Calculated properties

Cs4Cu3F10 in C2, no. 5, at 300 K by r2SCAN meta-GGA => frequency at 50% cumulative lattice thermal conductivity for 100 nm grains 31 1/cm, frequency at 90% cumulative lattice thermal conductivity for 100 nm grains 86 1/cm
B2Be2FKO6Sr in P6_3/m, no. 176, at 300 K by r2SCAN meta-GGA => frequency at 50% cumulative lattice thermal conductivity for 100 nm grains 130 1/cm, frequency at 90% cumulative lattice thermal conductivity for 100 nm grains 594 1/cm
CrO9P3 in P2_1/c, no. 14, at 300 K by r2SCAN+U => frequency at 50% cumulative lattice thermal conductivity for 100 nm grains 89 1/cm, frequency at 90% cumulative lattice thermal conductivity for 100 nm grains 326 1/cm
As2O6Zn3 in Pbam, no. 55, at 300 K by r2SCAN meta-GGA => frequency at 50% cumulative lattice thermal conductivity for 100 nm grains 40 1/cm, frequency at 90% cumulative lattice thermal conductivity for 100 nm grains 118 1/cm